HISS run on tetragonal scheelite bismuth vanadate, (110) plane strained biaxially by -3% finished: theoretical minimum direct band gap = 3.669 eV
PET-MAD-S 1.6 (machine-learned potential) run on W3Ru [Immm] finished: E_form = 0.1 eV/atom
GGA-PBEsol run on BiO₂Rb [C2/c] finished: lowest zone-center optical phonon frequency (negative if imaginary) = 57.57 cm^-1
GGA-PBEsol run on Mg2ScAu [P4mm] (remark: doubtful) finished: average electron speed at the Fermi level = 5.241 10⁵ m/s
r²SCAN run on As₃KMg₄ [R-3m], using the KMg₄Sb₃ cell parameters finished: theoretical minimum direct band gap = 0.728 eV
LAK run on MoWReS5Te [Cm] (remark: doubtful: it includes the strain energy of another functional's geometry) finished: E_form = -0.6 eV/atom
PET-OMat-S (machine-learned potential) run on CdMg₂O₄Zn [P3m1] finished: stiffness matrix element C44 = 35.86 GPa, ν (Hill average) = 0.344, longitudinal sound speed in the polycrystalline material = 5.965 km/s, transverse elastic wave velocity in the polycrystal = 2.911 km/s, elastic Debye temperature θD = 410.0 K
PET-OMat-S (machine-learned potential) run on CdHg2Zn2Se5 [I-4m2], +2% biaxial strain in the (001) plane, other dimensions held (remark: without LO-TO splitting) finished: highest phonon wavenumber at q = 0 (without LO–TO splitting) = 191 cm^-1